compound  space group  case  functional  remark  result
ScCo2Zn  Cmcm  -  vdW-DF-cx  -  near-Fermi-level density of states (DOS, window half-width ≈ 0.4 eV) 1.102 states/eV per atom; max. atomic spin moment m_s 0.004 μB
B3N2P (100) surface  No. 119  thickness t = 4.2 Å  PET-OMAD-S (machine-learned potential)  -  γ_surf 1.76 J/m2
CaLa2ZrO6  R-3  (10-10) surface, 5.2 Å film  HSE06  -  ionization potential 5.63 eV
SrPdZnGe2  I-4m2  -  GGA-PBEsol  without LO-TO splitting  maximum zone-center phonon frequency (no LO-TO splitting) 208 cm-1
Sc6RuP2 (10-10) surface  No. 189  thickness t = 18.5 Å  HSEsol+SOC  -  calculated band gap 0.00 eV
MgBeSe2  No. 122  -  GGA-PBEsol  -  ΔH_f -0.97 eV/atom
BaAg2Bi2  No. 129  -  HSE06  -  near-Fermi-level density of states (DOS, window half-width ≈ 0.2 eV) 0.277 states/eV per atom
Mg5Rh6Cu (001) surface  No. 71  thickness t = 19.4 Å  WC  -  work function Φ 3.96 eV